First-principles data

compound  space group  case  theory  result
RbLaMnO3  Imm2  P = 2 GPa  PBE  mean atomic volume 16 Å3/atom
Co3Cu  P-6m2  -  LDA  density of electronic states g(E) within roughly 0.2 eV on either side of the Fermi level 1.009 states/eV per atom; average Fermi velocity 2.720 10⁵ m/s; electron spin polarization in an energy window around EF -58.85 %; largest single-site spin moment (m_max) 1.503 Bohr magnetons
AgY3S3TeSe  P-6  -  SevenNet-0 (machine-learned potential)  mean atomic volume 39 Å3/atom
WS3  P4/ncc  -  revTPSS  effective mass of electrons 0.67 m0